According to HSEsol+SOC, a (10-11) thin film of LaZn2As2 (thickness ≈ 10 Å, indices referred to the ordered cell, Mg substituted for the outermost Zn) has a calculated bandgap of 0.00 eV.
According to r2SCAN+D3(BJ), a (0 1 0) slab of RhNbO4 (P2/c) (17.1 Å thin film) has a calculated bandgap of 0.96 eV.
According to PBEsol, Cu8Al (I4/mmm) has a calculated bandgap of 0.00 eV.
At the r²SCAN level, a (1 0 0) slab of Pt5Sn (C2/m) (4.2 Å thin film) shows a calculated bandgap of 0.00 eV.
At the PBEsol level, a (1 0 0) slab of Ba2MgF6 (I4/mmm) (4.0 Å thin film) shows a calculated bandgap of 6.56 eV.
At the PBEsol+DMFT level, L12 CoPt3 shows a calculated bandgap of 0.00 eV.
At the vdW-DF2 level, a (0 1 0) slab of Sc3Rh (Pnma) (12.6 Å thin film) shows a calculated bandgap of 0.00 eV. Experiment gives bulk Sc3Rh (phase not stated) a band gap of 0 eV (a metal, no gap).
According to MS-PBEl, Cu2ZnSnSe2Te2 (Fmm2) has a calculated bandgap of 0.00 eV.
At the WC level, a (10-11) slab of MgCoO3 (R-3) (8.1 Å thin film) shows a calculated bandgap of 0.00 eV.
At the PBEsol level, AgAl3In2Se8 (P-4) shows a calculated bandgap of 0.62 eV.
At the r²SCAN level, a (0 1 0) slab of Ba2SrReO6 (C2/m) (11.9 Å thin film) shows a calculated bandgap of 0.00 eV.
At the PBEsol level, a (1 0 0) slab of Ge2Si2C (Imm2) (5.4 Å thin film) shows a calculated bandgap of 0.00 eV.
According to rMS-RPBEl, ordered Mo0.5W0.5Pt2 (P6/mmm) has a calculated bandgap of 0.00 eV.
According to LDA, a (1 0 0) slab of AgIBr2 (C2/m) (11.0 Å thin film) has a calculated bandgap of 0.37 eV.
According to HSE06, a (1 0 0) slab of CrBO4 (I-4) (4.6 Å thin film) has a calculated bandgap of 2.75 eV.
At the vdW-DF level, a (1 0 1) slab of AgZn4 (I4/mmm) (8.2 Å thin film) shows a calculated bandgap of 0.00 eV.
At the HISS level, Zr2TiGaC (Cmcm) shows a calculated bandgap of 0.00 eV.
According to sX-LDA, a (10-10) thin film of Rb2NaRhBr6 (thickness ≈ 13 Å, indices referred to the ordered cell, Tl substituted for the outermost Rb) has a calculated bandgap of 2.71 eV.
According to LDA, a two-dimensional crystal of 2H-VS2 (N = 3 layers) has a calculated bandgap of 0.00 eV.
At the HISS level, Co3Pt4Ni (I4/mmm) shows a calculated bandgap of 0.00 eV.
According to CAM-B3LYP, BaGeAs2 (I-42d) has a calculated bandgap of 2.91 eV.
According to HSE06, ScGa2F9 (P-3m1) has a calculated bandgap of 8.22 eV.
At the HSE06 level, the (010) surface of LaPtGeSi (P21/m) (13.0 Å film) shows a calculated bandgap of 0.00 eV.
At the r²SCAN level, a two-dimensional crystal of WMo2O8 (P-3m1) (N = 2 layers) shows a calculated bandgap of 0.00 eV.
At the HSEsol level, the (010) surface of Cd3O2S (Cc) (5.7 Å film) shows a calculated bandgap of 2.45 eV.
According to HSE06, a (1 0 0) slab of Au4In2SnSb (I4/mmm) (14.0 Å thin film) has a calculated bandgap of 0.00 eV.
At the HSE06 level, a (1 0 0) slab of Zr2Ni2Sn (P42/mnm) (3.5 Å thin film) shows a calculated bandgap of 0.00 eV.
According to HSE06, a (1 1 0) slab of ordered Hf0.8Ti0.2N (I4/m) (19.9 Å thin film) has a calculated bandgap of 0.00 eV.
At the PBEsol level, BaPd2Al (Pmmn) shows a calculated bandgap of 0.00 eV.
According to HSE06, a (1 1 0) slab of HfTaMn2 (P4/mmm) (4.3 Å thin film) has a calculated bandgap of 0.00 eV.
At the HSE06 level, the (101) surface of PdAgSn4 (P4/mmm) (15.1 Å film) shows a calculated bandgap of 0.00 eV.
According to LDA, CuAg3Al4O8 (R-3m) has a calculated bandgap of 1.42 eV.